{"formula": "single TaOF2 sheet adopting the NbOI2 crystal structure", "case": "relaxed from a polar start", "xc": "DFT (LDA)", "remark": "the same calculation in r2SCAN+rVV10 missed its lab check; rough, as the gap is nearly or fully closed; it has no polar well", "metal off-center displacement along the metal–oxygen chain axis [Å]": 0.000}
{"formula": "Janus monolayer NbOFCl of NbOI2 type with F on top and Cl on the bottom", "case": "relaxed from a polar start", "xc": "DFT (LDA)", "remark": "the same calculation in r2SCAN+rVV10 missed its lab check; it has no polar well", "metal off-center displacement along the metal–oxygen chain axis [Å]": 0.001}